When a (001)-oriented MgZnSi2As4 surface (#82) (terminated by a half-occupied layer of As over ZnSi and, on the other side, terminated by a half-occupied layer of As over MgSi) is calculated with DFT-r2SCAN, the mean surface excess energy per unit area is 0.99 J/m2, the position of filled surface states above the valence band edge is 0.28 eV, the depth of empty surface states below the conduction band minimum is 0.53 eV and the mean direction-averaged surface stress (tensile positive) is 1.2 N/m.
We ran r2SCAN+rVV10 on the (010) surface of Sr2Bi3 (Pnna) (ending in SrBi over Bi and, on the other side, ending in Bi over Sr) and found that its mean surface excess energy per unit area is 0.59 J/m2 and its mean direction-averaged surface stress (tensile positive) is 0.4 N/m.
We ran DFT-r2SCAN on a (001)-oriented AgCuAl2Se4 surface (#121) (terminated by Ag (out of AgCu) over 2 Se and, on the other side, terminated by Cu (out of AgCu) over 2 Se) and found that its mean surface excess energy per unit area is 0.33 J/m2 and its mean direction-averaged surface stress (tensile positive) is -0.2 N/m.
We ran DFT-r2SCAN on the (010) surface of Ba8NiPdAu2 (P2/m) (ending in Ba2Ni over Ba2Au and, on the other side, ending in Ba2Au over Ba2Pd) and found that its mean surface excess energy per unit area is 0.48 J/m2 and its mean direction-averaged surface stress (tensile positive) is 0.2 N/m.
We ran DFT-r2SCAN on the (001) surface of Ta3S5 (P1) (ending in S over S and Ta and, on the other side, ending in Ta over S and S) and found that its mean surface excess energy per unit area is 1.09 J/m2 and its mean direction-averaged surface stress (tensile positive) is 0.0 N/m.
When a (10-11)-oriented Ca3TaO6 surface (#148) (terminated by O over Ca, O and Ta and, on the other side, terminated by O over Ca) is calculated with DFT-r2SCAN, the mean surface excess energy per unit area is 0.89 J/m2 and the mean direction-averaged surface stress (tensile positive) is 0.3 N/m.
When a (10-10)-oriented ordered Hg0.8Cd0.2Te surface (#156) (terminated by Hg5Te5 over Hg3Cd2Te5 and, on the other side, terminated by Hg3Cd2Te5 over Hg5Te5) is calculated with r2SCAN+rVV10, the mean surface excess energy per unit area is 0.24 J/m2 and the mean direction-averaged surface stress (tensile positive) is 0.2 N/m.
When a (10-11)-oriented Zr8C5N3 surface (#166) (terminated by a half-occupied layer of Zr over C3N and, on the other side, terminated by a half-occupied layer of Zr over C2N2) is calculated with DFT-r2SCAN, the mean surface excess energy per unit area is 3.39 J/m2 and the mean direction-averaged surface stress (tensile positive) is 0.0 N/m.
We ran DFT-r2SCAN on the (111) surface of Fe2NiSi (F-43m) (ending in Fe over Si and, on the other side, ending in Fe over Ni) and found that its mean surface excess energy per unit area is 2.37 J/m2 and its mean direction-averaged surface stress (tensile positive) is 2.7 N/m.
When a (001)-oriented Y2Zr8O19 surface (#115) (terminated by O over Zr, O, O and Zr and, on the other side, terminated by O over Y) is calculated with DFT-r2SCAN, the mean surface excess energy per unit area is 1.57 J/m2, the position of filled surface states above the valence band edge is 0.30 eV and the mean direction-averaged surface stress (tensile positive) is 1.9 N/m.
We ran DFT-r2SCAN on a (110)-oriented Be2Si2As3P surface (#5) (terminated by a half-occupied layer of As over Be, As and Si and, on the other side, terminated by a half-occupied layer of As over Be) and found that its mean surface excess energy per unit area is 1.20 J/m2, its depth of empty surface states below the conduction band minimum is 0.72 eV and its mean direction-averaged surface stress (tensile positive) is 2.9 N/m.
When a (110)-oriented Sc6In2O surface (#225) (terminated by 4 Sc over Sc2In2O and, on the other side, terminated by Sc2In2O over 4 Sc) is calculated with DFT-r2SCAN, the mean surface excess energy per unit area is 1.43 J/m2 and the mean direction-averaged surface stress (tensile positive) is 1.1 N/m.
When the (001) surface of (H3O)CdCl3 (Pnma) (ending in H2Cl over O and, on the other side, ending in Cl over Cl and Cd) is calculated with r2SCAN+rVV10, the mean surface excess energy per unit area is 0.22 J/m2, the depth of empty surface states below the conduction band minimum is 0.14 eV and the mean direction-averaged surface stress (tensile positive) is 0.3 N/m.
When a (100)-oriented TaNb2Mn3 surface (#123) (terminated by TaNb2 over 3 Mn and, on the other side, terminated by 3 Mn over TaNb2) is calculated with DFT-r2SCAN, the mean surface excess energy per unit area is 3.69 J/m2 and the mean direction-averaged surface stress (tensile positive) is 2.4 N/m.
When a (111)-oriented half-Heusler TmNiBi surface (terminated by Bi over Ni and, on the other side, terminated by Tm over Ni) is calculated with DFT-r2SCAN, the mean surface excess energy per unit area is 1.51 J/m2 and the mean direction-averaged surface stress (tensile positive) is 1.5 N/m.
When a (001)-oriented Cu2InSeS2 surface (#9) (terminated by a half-occupied layer of Cu over 2 S and, on the other side, terminated by a half-occupied layer of Cu over In) is calculated with DFT-r2SCAN, the mean surface excess energy per unit area is 0.66 J/m2 and the mean direction-averaged surface stress (tensile positive) is 0.2 N/m.